Calculated properties

Calculations on CSi4 (I-4m2) with optB88-vdW yield a D(E) averaged from about 0.4 eV below to about 0.4 eV above EF of 0.086 states/eV per atom.
Calculations on a neutral native platinum interstitial in ordered PtS0.4Se1.6 (P-3m1) (45-atom cell) with GFN1-xTB (tight binding) yield a D(E) averaged from about 0.4 eV below to about 0.4 eV above EF of 0.385 states/eV per atom.
With PBEsol, we obtain for the Pt-Ni compound PtNi6 (R-3m) a D(E) averaged from about 0.4 eV below to about 0.4 eV above EF of 1.495 states/eV per atom, a spin polarization near EF of -64.60 % and a maximum local spin moment of 0.714 Bohr magnetons.
Calculations on ordered Sn0.125Si0.375Ge0.5 (R3m) with LDA yield a D(E) averaged from about 0.4 eV below to about 0.4 eV above EF of 0.074 states/eV per atom.
With r2SCAN+D3(BJ)-ATM, we obtain for the neutral vacancy in Mo (32-atom cell) a D(E) averaged from about 0.4 eV below to about 0.4 eV above EF of 0.619 states/eV per atom.
Calculations on an antimony atom occupying a silicon lattice site (6-fold site) in PdNiSi2 (palladium nickel silicide) (P2_1/m) (1 in 16) with PBEsol yield a D(E) averaged from about 0.4 eV below to about 0.4 eV above EF of 0.341 states/eV per atom.
Calculations on a bismuth atom occupying a hafnium lattice site (site 3 of 3) in ordered Hf0.5Ti0.5N (C2) (11.1% Bi) with r2SCAN+D3(BJ) yield a D(E) averaged from about 0.4 eV below to about 0.4 eV above EF of 0.398 states/eV per atom.
Calculations on Fe2Co3Al (P4/mmm) with PBEsol yield a D(E) averaged from about 0.4 eV below to about 0.4 eV above EF of 0.529 states/eV per atom, a spin polarization near EF of -27.22 % and a maximum local spin moment of 2.781 Bohr magnetons.
Calculations on a zirconium atom occupying a niobium lattice site in HfTaNbC3 (hafnium tantalum niobium carbide) (P3m1) (1 in 4) with WC yield a D(E) averaged from about 0.4 eV below to about 0.4 eV above EF of 0.283 states/eV per atom.
Calculations on a neutral vacant nickel site in TiNiSi4 (titanium nickel silicide) (R-3m) (24-atom cell) with PBEsol yield a D(E) averaged from about 0.4 eV below to about 0.4 eV above EF of 0.392 states/eV per atom.
With WC, we obtain for AuAg9InBi (Amm2) a D(E) averaged from about 0.4 eV below to about 0.4 eV above EF of 0.291 states/eV per atom.
Calculations on CSiZr2 (Pmc2_1) with r2SCAN+D3(BJ) yield a D(E) averaged from about 0.4 eV below to about 0.4 eV above EF of 0.283 states/eV per atom.
Calculations on ordered W0.5Mo0.5GeSi (P4mm) with PBE yield a D(E) averaged from about 0.4 eV below to about 0.4 eV above EF of 0.183 states/eV per atom.
With PBE, we obtain for substitutional aluminum in Au (1 in 27) (remark: doubtful) a D(E) averaged from about 0.4 eV below to about 0.4 eV above EF of 0.252 states/eV per atom.
Calculations on the Ca-Zn compound CaZn5 (P6/mmm) with LDA (remark: doubtful) yield a D(E) averaged from about 0.4 eV below to about 0.4 eV above EF of 0.343 states/eV per atom.
With r²SCAN, we obtain for an oxygen atom occupying a nitrogen lattice site in ordered Hf0.5Zr0.5N (P-6m2) (under -1.2% of biaxial strain in the (0001) plane, 25% O) a D(E) averaged from about 0.4 eV below to about 0.4 eV above EF of 0.298 states/eV per atom.